Computed values

revPBE gives In2GaAs3 (P3m1) a computed band gap E_g of 0.0 eV.